{"formula": "reaction SiH3Cl* → SiH2Cl* + H* on Si-terminated CoSi2(111) precovered with 2.7 Me-amd per nm²", "case": "1.49 nm² cell, Me-amd: N,N'-dimethylacetamidinate", "xc": "RPBE//rev-vdW-DF2", "remark": "the layer rearranges into a lower form than its reference; the layer has a lower arrangement that the search missed; DFT didn't follow the whole path", "reverse activation energy relative to the separately adsorbed products [eV]": 1.22}
{"formula": "a-InGaZnO (In:Ga:Zn = 10:1:1)", "case": "In atom (bonded to 6 O; to 5 O without the defect; 3.64 Å from the defect) at an O vacancy with one H 2.7 Å away (charge -1; as H on metal; the missing O was bonded to 3 In; the metals nearest to the vacant site are Ga at 1.6 Å, In at 2.1 Å, In at 2.1 Å, In at 2.2 Å and In at 3.9 Å)", "xc": "DFT (r2SCAN)", "remark": "not checked against measurements; a learned potential made the glass; it may ionize in a larger cell; metals trap two of the electrons, and in HSE06 such forms are almost never as stable as charge +1; without the cell's charged background, about 0.2 eV higher per unit of positive charge; with the core hole its sign may differ", "initial-state In 1s core-level binding energy shift relative to the In average in the defect-free film [eV]": 0.33, "initial-state In 1s core-level binding energy shift relative to the same atom in the defect-free structure [eV]": 0.16}
{"formula": "GaAs", "sg": "F-43m", "case": "Cu on Ga's site at the perfect screw dislocation, Burgers vector 1/2⟨110⟩, line along ⟨110⟩, core structure: glide set, reconstructed with a double period, one defect per 16.0 Å of line", "xc": "HSE06 on r2SCAN geometries", "remark": "the same calculation in r2SCAN missed its lab check in Si", "Eb to the dislocation (Eb > 0 attractive), EF at midgap, q_core = 0, q_bulk = -2 [eV]": 0.77, "defect–dislocation binding energy for q = 0, positive for attraction [eV]": 1.53, "defect–dislocation binding energy for q = -1, positive for attraction [eV]": 0.79, "defect–dislocation binding energy for q = -2, positive for attraction [eV]": 0.46}
{"formula": "trigonal Al3Ni2", "sg": "P-3m1", "case": "C_{i} diffusion, slowest direction, parallel to [001]", "xc": "r2SCAN+rVV10 + harmonic transition-state theory on rescaled r2SCAN geometries and vibrations", "remark": "not checked against measurements", "log₁₀[D(100 °C)/(m² s⁻¹)]": -18.8, "log₁₀[D(400 °C)/(m² s⁻¹)]": -13.4, "log₁₀[D(800 °C)/(m² s⁻¹)]": -10.9, "log10 D0 (D0 in m²/s, T = 400 °C)": -6.6}
{"formula": "H/Si0.5Ge0.5(100)-(2×1) with 1 H on every dimer atom", "case": "reaction Si-H* + AlCl3 → Si-AlCl2* + HCl (ligand exchange on a hydrogen-ended surface), lateral cell area of 1.22 nm²", "xc": "ωB97M-V//r2SCAN+rVV10", "remark": "not checked against measurements; one random arrangement of the alloy", "activation energy from the adsorbed state [eV]": 1.72, "TS energy vs. separated reactants [eV]": 0.88, "activation energy of the reverse reaction starting from the adsorbed products [eV]": 0.30, "overall energy barrier including desorption (largest rise from any state to a later one) [eV]": 1.80}
{"formula": "one additional Co atom in an sp²-bonded amorphous BN network", "case": "most stable site in each amorphous cell, cell-averaged", "xc": "HSE06 on r2SCAN geometries", "remark": "not checked against measurements; the glass is a bond-switching model; the guest binds to a flaw of the glass in some cells; charge or spin leaves the guest in some cells", "(+/-) charge transition level above the VBM [eV]": 1.55}
{"formula": "a-InGaZnO (In:Ga:Zn = 1:3:6)", "case": "10 non-hydroxyl O atoms (those within 4 Å of the defect) at interstitial H (charge -1; as a hydroxyl; nearest metals Zn at 2.6 Å, Zn at 2.7 Å, Zn at 2.9 Å, Ga at 3.0 Å and In at 3.2 Å)", "xc": "DFT (r2SCAN)", "remark": "not checked against measurements; a learned potential made the glass; it may ionize in a larger cell; metals trap two of the electrons, and in HSE06 such forms are almost never as stable as charge +1; without the cell's charged background, about 0.2 eV higher per unit of positive charge", "average initial-state O 1s BE shift vs. the same atoms in the defect-free cell [eV]": 0.06}
{"formula": "Mn at the Rh(111)/α-quartz SiO2(0001) coincidence interface with O-terminated SiO2", "case": "area per solute 0.81 nm², supercell with 13:4 surface cells, rotation angle 13.9°, in-plane strains in SiO2 of -1.5% and -1.5%", "xc": "RPBE", "remark": "the same calculation in r2SCAN missed its lab check; an idealized interface, with no sites tried inside the SiO2; the fracture surfaces are metastable; the bare oxygen-rich face may have a lower form", "change in Griffith work of interfacial separation per solute atom (Rice-Wang, negative if embrittling), solute on the rhodium fracture surface [eV]": 1.11}
{"formula": "A-La2O3", "case": "tin at the lanthanum position (SnLa), N↑ − N↓ equivalent to 0 μB at q = +1 and 1 μB at q = 0, higher-lying local minimum at q = +1", "xc": "HISS + one-dimensional multiphonon theory with HSE06 coupling", "remark": "one charge is never the lowest (negative U); the host also self-traps holes; such values missed their lab check badly, and real capture can be far faster", "hole-capture cross section of the 0 charge state at room temperature, direct multiphonon process [cm²]": 2.3e-24}
{"formula": "cubic C", "sg": "Fd-3m", "case": "magnesium-nitrogen pair (MgC–NC), most stable configuration of each charge state", "xc": "hybrid DFT (HSE06)", "relaxation volume in charge state +1 with the Fermi level at the valence band maximum [Å3]": 9.8, "relaxation volume of the defect with charge +1, electron chemical potential at the CBM [Å3]": 10.6, "formation energy shift per percent of tensile biaxial (001) strain, q = +1, at EF = EV [meV/%]": -506, "strain sensitivity of the defect formation energy under [110] uniaxial tensile stress, signed minimum over orientations (q = +1, Fermi level at VBM) [meV/%]": -282, "max ∂E_form/∂ε for [110] uniaxial stress, tension positive, maximum taken over orientations, charge state q = +1, εF = VBM [meV/%]": -219}
{"formula": "amorphous In-Ga-Zn oxide (In:Ga:Zn = 4:1:1)", "case": "O atom (bonded to 4 In; 3.80 Å from the defect) at an O vacancy holding one H (charge -1; as H on metal; the missing O was bonded to 4 In; nearest metals In at 1.9 Å, In at 1.9 Å, In at 2.2 Å, In at 2.7 Å and In at 3.9 Å)", "xc": "DFT (r2SCAN)", "remark": "not checked against measurements; a learned potential made the glass; it may ionize in a larger cell; metals trap two of the electrons, and in HSE06 such forms are almost never as stable as charge +1; without the cell's charged background, about 0.2 eV higher per unit of positive charge; with the core hole its sign may differ", "initial-state O 1s core-level binding energy shift relative to the O average in the defect-free film [eV]": -0.03, "initial-state O 1s core-level binding energy shift relative to the same atom in the defect-free structure [eV]": 0.03}
{"formula": "SiO2 (amorphous, F coverage 4.1 nm⁻²)", "case": "etch step (*O)2SiF2 + COF2(g) → (*O)SiF3 + *OCOF (COF2 breaking the Si-O back bond; once the site has reacted with 1 HF), Si site with initial bond lengths Si-F 1.56, 1.57 Å and Si-O 1.60, 1.60 Å, breaking the 1.60 Å bond, 1.45 nm² cell", "xc": "HSE06-D3(BJ)//r2SCAN+rVV10 with a ωB97M-V cluster correction", "remark": "r2SCAN+rVV10 missed its lab check on barriers; one patch of a glass that a learned potential made; one site of one small amorphous model; the surface is metastable, as it has a lower form", "activation energy from the adsorbed state [eV]": 2.08, "ETS (relative to separated reactants) [eV]": 1.71, "energy barrier for the reverse reaction [eV]": 2.25, "ΔE‡_overall (maximum of Ej − Ei with state j after state i) [eV]": 2.08}
{"formula": "Pt2Si", "sg": "I4/mmm", "case": "free-standing 0.65 nm diameter [110] nanowire, 12 atoms per repeat, as Pt8Si4", "xc": "RPBE on rescaled r2SCAN geometries", "remark": "partly reconstructed from the ideal cut", "smearing-broadened DOS(EF) for an in-gap Fermi level [states/(eV atom)]": 0.303}
{"formula": "NH3-assisted aqueous-phase reaction GeH(GeH3)(OH)-GeH3 + H2O (Ge–Ge cleavage, Ge cluster model)", "case": "3 additional explicit water molecules, 1 M etchant, associative mechanism", "xc": "ωB97M-V/SMD//B3LYP-D4", "remark": "this method missed its lab check; ωB97M-V's barriers for Ge and SiGe are far above those from measured etch rates", "activation free energy at 25 °C (largest rise from the reactants or any earlier minimum) [kJ mol⁻¹]": 116.0, "decadic logarithm of the Eyring–Polanyi rate per bond in s⁻¹ at 25 °C with etchant at 1 mol dm⁻³": -7.5, "log_10 of the per-bond second-order Eyring rate constant (M⁻¹ s⁻¹) at 25 °C in the dilute limit": -7.5}
{"formula": "gaseous CuCl(NMe3)", "case": "name: chloro(trimethylamine)copper", "xc": "B2GP-PLYP-D3(BJ)//ωB97X-D3(BJ)", "remark": "not checked against measurements; the ion is at best metastable; a dipole-bound anion wouldn't show in this basis", "adiabatic electron affinity (anion is a weakly bound complex of fragments) [eV]": -0.51}
{"formula": "antipolar orthorhombic (Pbca) ZrO2 with Se on 1.56% of the anion sites", "case": "fully relaxed Zr32O63Se supercell", "xc": "r2SCAN+rVV10", "mean net Bader charge of Zr [e]": 2.68, "mean net Bader charge of O [e]": -1.34, "mean net Bader charge of Se [e]": -1.00}